Simulation summary

Task: estimate the DFT-PBEsol result for CrHfAs₂ [#164].
Answer: elastic constant C33 198.3 GPa, elastic constant C44 123.9 GPa, largest spin moment on one atom 2.568 μB, Poisson's ratio (Hill average) 0.256, longitudinal speed of sound in a polycrystal 4.922 km/s and transverse speed of sound in a polycrystal 2.818 km/s